DFT results

We ran detailed balance with unit sticking on rev-vdW-DF2 on CH3CCH adsorbed on Rh(111) (remark: this method missed its lab check on binding energies) and found that its log10(kd/s⁻¹) for desorption at 200 °C is -12.3, its log10(kd/s⁻¹) for desorption at 300 °C is -7.2 and its log10(kd/s⁻¹) for desorption at 400 °C is -3.6.
When a rutile TiO2/SiO2 (101) superlattice (P21 phase, 1/3 stacking of cation planes, no applied stress) is calculated with r²SCAN+rVV10 (remark: not checked against measurements), the fractional contribution of oxygen to the valence band edge is 1, the normalized projection of the CBM onto Ti atoms is 0.86 and the normalized projection of the CBM onto O atoms is 0.12.
When a pair of neutral C and Te atoms in vacuum (classical trajectories on the repulsive branch of the lowest potential curve found, at the stated c.m. energy) is calculated with scalar-relativistic LDA (remark: not checked against measurements), the momentum-transport cross section for collisions at 100 eV is 2.93 Å², the momentum-transport cross section for collisions at 300 eV is 1.66 Å², the momentum-transport cross section for collisions at 1000 eV is 0.786 Å² and the momentum-transport cross section for collisions at 3000 eV is 0.339 Å².
When the band of the rock of CH3 bonded to C (the lower in wavenumber of 2 such; 2 modes per cell) at the reacting site after the step O-H* + Hf(MeCp)2Me(OMe) → O-Hf(MeCp)2(OMe)* + CH4 on hydroxylated α-Al2O3(0001) slab bearing 15.3 bridging OH per square nanometer of surface (A_cell = 1.4 nm²) is calculated with DFT-PBEsol (remark: not checked against measurements; the product may have lower forms; rough, from few k-points), the integrated IR absorption intensity per cell, summed over both in-plane polarisations is 1.7 km/mol.
When the reaction Be (adatom) + Ga (top layer) → Be (top layer) + Ga (adatom) (an adatom's exchange into the top layer) on clean GaP(110) (1.25 nm² cell) is calculated with ωB97M-V//r²SCAN+rVV10 (remark: not checked against measurements), the energy of the products relative to the reactants is -0.99 eV.
When Ti(CH3)Cl3 adsorbed on N/Ti-terminated TiN(100) is calculated with rev-vdW-DF2 (remark: this method missed its lab check on binding energies), the adsorption free energy in the harmonic approximation at 200 °C and 10 Pa is -1.94 eV, the adsorption free energy in the harmonic approximation at 300 °C and 10 Pa is -1.63 eV and the adsorption free energy in the harmonic approximation at 400 °C and 10 Pa is -1.33 eV.
We ran ωB97M-V/C-PCM//B3LYP-D4 with no outer waters and a literature proton hydration energy on the reaction [Cd(C2H3N3)(H2O)5]²⁺ ⇌ [Cd(C2H2N3)(H2O)5]⁺ + H⁺ in aqueous solution (ligand, in any protonation state: 1,2,4-triazole) (remark: the same calculation in ωB97M-V/SMD missed its lab check) and found that its pK_a at 25 °C is 4.7.
We ran DFT-r2SCAN on an In atom (neighbours O at 2.05, 2.09, 2.11, 2.13 and 2.16 Å; nearest metal Zn at 3.07 Å; 2.3 Å from the defect) at an O vacancy (charge +2; the missing O was bonded to 3 In and 1 Ga; nearest metals In at 2.2 Å, In at 2.3 Å, Ga at 2.3 Å, In at 2.7 Å and In at 3.4 Å) in amorphous InGaZnO4 (cooled at 270 K/ps) (remark: such values missed their lab check, which had only other elements; a learned potential made the glass; the structure isn't a minimum in HSE06) and found that its ¹¹⁵In quadrupolar coupling constant C_Q is 289 MHz and its EFG asymmetry parameter η is 0.27.
We ran DFT-PBEsol on Cd on Zn's site in wurtzite ZnO in P63mc (neutral) and found that its Cd-O bond length (3 nearest O atoms) is 2.16 Å, its k_stretch(Cd–O) for the 3 nearest O atoms is 6.9 eV/Å², its Cd–O distance (4th nearest O atom) is 2.17 Å and its spring constant along the line from cadmium to the 4th closest oxygen atom is 6.2 eV/Å².
We ran CCSD(T)//ωB97X-D3(BJ) on the gas-phase dissociative electron attachment e⁻ + InMe2(SH) → InMe(SH) + CH3⁻ (remark: not checked against measurements) and found that its thermodynamic threshold energy at 0 K is 2.63 eV.
We ran DFT-HSE06 on an O vacancy with added H near the interface of amorphous Al2O3 on amorphous InGa3Zn2O8 (5.2 Å into the amorphous Al2O3 from interface 1) (remark: one site in one model; not checked against measurements) and found that its binding energy Eb referenced to an isolated H atom, positive for a bound state, with the defect charge unchanged at +1 is 3.92 eV.
We ran r²SCAN-D4//ωB97X-D3(BJ) on polar dissociation of Si2F6(g) to SiF3⁺ + SiF3⁻ by electron collision (parent molecule: hexafluorodisilane) (remark: not checked against measurements) and found that its thermodynamic threshold energy at 0 K is 10.48 eV.